Calculated properties

We ran DFT-r2SCAN on tetragonal P42/nmc HfO2 with N occupying 9.38% of anion sites and compensating V_O on 4.69% of O sites (stress-free, Hf32O55N6 cell) (remark: the same calculation in r2SCAN+rVV10 missed its lab check; the tetragonal cell is distorted, and is tetragonal only on average; the cell is held, and may deform if free; functionals disagree widely; the atoms moved further after the cell was relaxed, which leaves some stress) and found that its average low-frequency dielectric constant at constant strain is 34.7, its smallest eigenvalue of the static εr tensor at zero strain change is 21.9, its median principal value of the static relative permittivity tensor, constant strain is 31.3 and its highest principal component of the static clamped-strain permittivity is 50.9.